{"compound": "SnCSi₆", "space_group": "R3m", "method": "LAK", "average DOS within approximately ±0.4 eV of the Fermi level [states/eV per atom]": 0.057}
{"compound": "HfZrMo₂Si₂", "space_group": "Pmc2₁", "system": "neutral interstitial oxygen, periodic cell with 24 atoms", "method": "r²SCAN", "average DOS within approximately ±0.4 eV of the Fermi level [states/eV per atom]": 0.417}
{"compound": "TaWMoP₃", "space_group": "Cm", "system": "carbon atom occupying a phosphorus lattice site (next to 1 Mo, 3 Ta and 2 W), C doping level: 11.1%", "method": "PBEsol", "average DOS within approximately ±0.4 eV of the Fermi level [states/eV per atom]": 0.410}
{"compound": "HfTiMo₂Si₄", "space_group": "Pmm2", "system": "germanium atom occupying a silicon lattice site (next to 2 Hf, 3 Mo, 6 Si and 1 Ti), Ge doping level: 6.25%", "method": "rVV10", "average DOS within approximately ±0.4 eV of the Fermi level [states/eV per atom]": 0.617}
{"compound": "PbGe₇", "space_group": "Pmm2", "method": "PBEsol", "average DOS within approximately ±0.4 eV of the Fermi level [states/eV per atom]": 0.090}
{"compound": "SrAl₄", "space_group": "I4/mmm", "system": "sodium atom occupying a strontium lattice site, sublattice concentration 1/5", "method": "PBEsol", "average DOS within approximately ±0.4 eV of the Fermi level [states/eV per atom]": 0.287}
{"compound": "WMoN2", "space_group": "P3m1", "method": "revPBE", "average DOS within approximately ±0.4 eV of the Fermi level [states/eV per atom]": 0.397}
{"compound": "TaW3GeSi7", "space_group": "Cm", "system": "Ti substituting for W (site 1 of 3), 11.1% Ti", "method": "r²SCAN", "average DOS within approximately ±0.4 eV of the Fermi level [states/eV per atom]": 0.221}